Calculated properties

- BaScAl (I4/mmm, #139): HSE06 (remark: without LO-TO splitting) highest Γ-point phonon frequency 252 cm-1
- TaVNi6 (Cmmm, #65): SevenNet-0 (machine-learned potential) (remark: without LO-TO splitting) highest Γ-point phonon frequency 265 cm-1
- CsPbInCl6 (P312, #149), -1.6% uniaxial strain along [11-20]: r2SCAN (remark: without LO-TO splitting) highest Γ-point phonon frequency 262 cm-1
- AgInAt4 (I-4), -1.6% biaxial strain in the (001) plane: r2SCAN (remark: without LO-TO splitting) highest Γ-point phonon frequency 152 cm-1